Simulation summary

crystal, space group, system, theory, remark, result
Na₃Ag₂H₅, C2/m, -, r²SCAN, doubtful: two programs disagree under PBEsol, volume 17 Å³ per atom
ZnIrHfMg, F4̄3m, keeping the MgTiIrZn lattice, PBEsol, -, phonon-limited resistivity at 300 K 26 μΩ cm
MoTi₂WC₄, R3m, -, PBEsol, -, formation energy -0.5 eV per atom
Ru2ZnAl3, Cmmm, -, PBEsol+DMFT, -, largest lasting moment of a d shell in the paramagnet 0.065 μB; largest instantaneous moment of a d shell 1.364 μB; mass enhancement of the quasiparticles 1.101
MoVNb₂, C2, -, PBEsol, -, calculated band gap 0.0 eV
Ga₇N₃SbAs₃, R3, -, PBEsol, -, formation energy -0.2 eV per atom
Hf5BN4, I4/m, at 6 GPa, r²SCAN+SOC, -, calculated band gap 0.0 eV
Ti8CN, Fm-3m, -, LDA, doubtful: it includes the strain energy of another functional's geometry, formation energy -0.6 eV per atom